Calculated properties

Q: What does HSE06 ΔSCF on r2SCAN+rVV10 geometries give for a C atom (in C2H6N; bonded to 3 H and N; one of 4 alike) of reacted Sn(NMe2)4 (split into C4H12Cl2N2Sn (with Cl2 from the slab, with no bond to the surface) and 2 × C2H6N (on Si)) on dimerized Si(100) (2×1) with a monolayer of Cl, one on each dimer atom (θ = 0.85 nm⁻²) (remark: its lab check passed, but had no case like this; other products may be lower)?
A: The C 1s BE (vs. E_vac of the adsorbate-free surface, one-point calibration to experiment) is 290.34 eV.

Task: estimate the PBEsol ΔSCF on r2SCAN+rVV10 geometries result for a C atom (bonded to 3 H and Si; one of 3 alike) of intact adsorbed SiHMe3 on dried a-SiO2 slab with a free OH coverage of 1.4 nm⁻² and strained Si exposed at the surface (θ = 0.69 nm⁻²) (remark: its lab check passed, but had no case like this; one small patch, and a learned potential made the glass; the surface is metastable, as it has a lower form; at best metastable, as a reacted form is lower).
Answer: C 1s BE (vs. E_vac of the adsorbate-free surface, one-point calibration to experiment) 290.47 eV

Q: What does PBEsol ΔSCF on r2SCAN+rVV10 geometries give for a C atom (in C4MoO4; bonded to O and Mo, and to 3 Rh of the surface) of reacted Mo(CO)6 (split into C4MoO4 (on Rh) and 2 × CO (on Rh)) on bare Rh(111) (coverage 1.01 per nm²) (remark: its lab check passed, but had no case like this; other products may be lower)?
A: The BE(C 1s) relative to the Fermi edge with single-line experimental calibration is 285.46 eV.

Task: estimate the HSE06 ΔSCF on r2SCAN+rVV10 geometries result for a C atom (bonded to 3 H and C; one of 2 alike) of gaseous diethyl ether (Et2O) (isolated molecule).
Answer: C 1s core ionization energy (vacuum-level reference, calibrated using one measured peak) 290.63 eV and C 1s CLS relative to C coordinated to 4 H in an isolated CH4 molecule -0.21 eV

Q: What does HSE06 ΔSCF on r2SCAN+rVV10 geometries give for a C atom (bonded to 3 H and C; one of 2 alike) of intact adsorbed acetylacetone (enol) on am-HfO2 with a surface OH concentration of 6.7 per nm² (θ = 0.84 nm⁻²) (remark: its lab check passed, but had no case like this; one small patch, and a learned potential made the glass)?
A: The C 1s BE (vs. E_vac of the adsorbate-free surface, one-point calibration to experiment) is 290.03 eV.

Task: estimate the RPBE ΔSCF on r2SCAN+rVV10 geometries result for a C atom (in CH3; bonded to 3 H, and to 3 Mo of the surface) of reacted GaMe3 (split into C2H6Ga (on O) and CH3 (on Mo)) on half-monolayer (2×1) phase of O in triply coordinated sites on Mo(110) (θ = 0.89 nm⁻²) (remark: its lab check passed, but had no case like this; other products may be lower).
Answer: BE(C 1s) relative to the Fermi edge with single-line experimental calibration 283.85 eV

Task: estimate the r2SCAN ΔSCF on r2SCAN+rVV10 geometries result for a C atom (bonded to 2 H, O and C; one of 4 alike) of gaseous tetraethoxygermane (Ge(OEt)4) (one molecule in free space).
Answer: C 1s core ionization energy (vacuum-level reference, calibrated using one measured peak) 291.91 eV, C 1s CLS relative to C coordinated to 4 H in an isolated CH4 molecule 1.07 eV, C 1s binding-energy shift excluding final-state relaxation, relative to C coordinated to 4 H in gaseous CH4 1.85 eV and screening contribution to the C 1s binding energy shift with respect to C bound to 4 H atoms in gaseous CH4 -0.78 eV

Q: What does RPBE ΔSCF on r2SCAN+rVV10 geometries give for a C atom (bonded to 3 H and S) of intact adsorbed MeSH on bare W(110) (coverage 0.88 per nm²) (remark: its lab check passed, but had no case like this; at best metastable, as a reacted form is lower)?
A: The BE(C 1s) relative to the Fermi edge with single-line experimental calibration is 284.99 eV.